Simulation summary

Ir(Me-amd)(CO)2 adsorbed on Ir(111) precovered with 5.6 NH per nm², 1.61 nm² cell, Me-amd: N,N'-dimethylacetamidinate by rev-vdW-DF2 (remark: the layer has a lower arrangement that the search missed; the search may have missed a lower arrangement of the layer) => shortest bond from adsorbate Ir to surface Ir 2.81 Å, shortest bond from adsorbate N to surface Ir 2.12 Å, shortest bond from adsorbate C to surface Ir 2.14 Å, Ir-N bond length within the adsorbate 2.09 Å, longest C-N bond length within the adsorbate 1.51 Å, C-C bond length within the adsorbate 1.52 Å